First-principles data

r²SCAN+rVV10 run on Sc5Se5S3 [P21] finished: magnetic moment per atom = 0.00 Bohr magnetons per atom
r²SCAN+rVV10 run on Ba4InAs3Te [Pbam] finished: magnetic moment per atom = 0.00 Bohr magnetons per atom
HSE06 run on AlIrTa2O8 [P-421m] finished: magnetic moment per atom = 0.00 Bohr magnetons per atom
r²SCAN+rVV10 run on HgS (mercury sulfide) [I4132] finished: magnetic moment per atom = 0.00 Bohr magnetons per atom
PBEsol run on LaRuIrSi2 [I-4m2] finished: magnetic moment per atom = 0.00 Bohr magnetons per atom
r2SCAN run on P2O5 (phosphorus pentoxide) [C2/c] finished: magnetic moment per atom = 0.00 Bohr magnetons per atom
r2SCAN run on BiAs3O9 [P-3m1] finished: magnetic moment per atom = 0.00 Bohr magnetons per atom
r2SCAN run on ZrTaGa4 [Pmmm] finished: magnetic moment per atom = 0.00 Bohr magnetons per atom
r²SCAN+rVV10 run on Li2Mo3Te4 [P-1] finished: magnetic moment per atom = 0.00 Bohr magnetons per atom
rev-vdW-DF2 run on TiSe3 (titanium triselenide) [P21/m] finished: magnetic moment per atom = 0.00 Bohr magnetons per atom
PBEsol run on Li2ZnF4 [Fd-3m] finished: magnetic moment per atom = 0.00 Bohr magnetons per atom
PBEsol run on LaPaO4 [I41/amd] finished: magnetic moment per atom = 0.00 Bohr magnetons per atom